Calculated properties

RbScBr3 (space group P63/mmc, hexagonal); r2SCAN+rVV10; formation energy from the elements: -1.88 eV atom⁻¹
sodium disilicate (space group Ccc2, orthorhombic); PBEsol; formation energy from the elements: -2.55 eV atom⁻¹ [observed: Na2Si2O5 (SOL-A): formation enthalpy -590.36 kcal/mol (298 K)]
PbPdF6 (space group R-3, rhombohedral); r2SCAN+rVV10; formation energy from the elements: -1.94 eV atom⁻¹
LaMg2 (space group P63/mmc, hexagonal); r²SCAN; formation energy from the elements: -0.14 eV atom⁻¹
SbBrCl4 (space group P1, triclinic); r2SCAN+D4; formation energy from the elements: -0.72 eV atom⁻¹
(H3O)K2(HSO4)(SO4)·H2O (space group P1, triclinic); r²SCAN; formation energy from the elements: -1.45 eV atom⁻¹
MnTeO5 (space group P-1, triclinic); r2SCAN+U; formation energy from the elements: -1.29 eV atom⁻¹
Mn5Be2P (space group I4/mcm, tetragonal); r²SCAN; formation energy from the elements: -0.23 eV atom⁻¹
BePdF6 (space group P-1); r2SCAN+rVV10; formation energy from the elements: -2.17 eV atom⁻¹
Ti2TaSi6 (space group Cmcm, orthorhombic); r²SCAN; formation energy from the elements: -0.46 eV atom⁻¹
Cd2UF7 (space group I4/mmm, tetragonal); r²SCAN; formation energy from the elements: -3.07 eV atom⁻¹
Li3Co4O8 (space group R-3m, rhombohedral); r2SCAN+U; formation energy from the elements: -1.54 eV atom⁻¹